Calculated properties

* BaAc₂Pd₃(010) slab (Cmcm, #63): r²SCAN+rVV10 surface energy 0.39 J/m²
* Hg₃In₂Ga₄S₁₂(100) slab (I-4, #82): band alignment in G0W0 (on r²SCAN's bands) ionization energy (G0W0) 7.60 eV, G0W0 electron affinity of the most stable surface 4.88 eV
* YBi₃(AsO₄)₄ (P-4m2, #115): DFT (r2SCAN) density 6.31 g/cc, energy relative to the most stable decomposition products 17 meV/atom, cohesive energy per atom 4.54 eV atom⁻¹
* diamond NV⁻ colour centre with strain components of (−1.8, −1.8, −1.8)% at a ¹³C concentration of 3.55%: our DFT code (PBE, 216 sites) and PyCCE a_iso(¹³C) at C1 130 MHz, number of nuclear memories per center 1.21, inhomogeneous spin coherence time 0.421 µs, spin coherence time T2 0.267 ms
* silicon containing 10^19.8 gallium atoms per cm³ and grown at 1200 °C: VASP (PBEsol with hybrid band edges) log10 of the p-type carrier density in 1/cm³ 19.80, acceptor level EA 0.0431 eV, thermodynamic supersaturation -0.137 eV
* cadmium thiogallate (CdGa₂S₄): r²SCAN+rVV10 formation energy -0.84 eV atom⁻¹
* V-phase Sc₂AlSi₂(100) slab: DFT (r2SCAN) vacuum work function 4.27 eV
* Zn in Al10Ga26N36: VASP (PBE+U) hole capture barrier height 0.0653 eV, Eem 2.79 eV